First-principles data

Cu11 Ni1 [P6̄m2] by r²SCAN (remark: doubtful: it includes the strain energy of another functional's geometry) → E_form 0.04 eV/atom
BaSr2Zr3O9 [P4/mmm] by SevenNet-0 (machine-learned potential) → E_form -3.24 eV/atom